Simulation summary

Crystal; Symmetry; Theory; Bulk modulus [GPa]
LiBiO3; R3c; r2SCAN meta-GGA; 105
beta-zinc molybdate; -; r2SCAN+rVV10; 158
Mo5InB5; Cmmm; r2SCAN meta-GGA; 237
WMoO6; P21/m; r2SCAN+rVV10; 70
ZrNi4Zn; F-43m; r2SCAN meta-GGA; 188
Ra3SiO5; I4/mcm; r2SCAN meta-GGA; 76
Zr8AgAl2Pb4N4; Pm; r2SCAN meta-GGA; 98
SrRu2Al2B; P4/mmm; r2SCAN meta-GGA; 114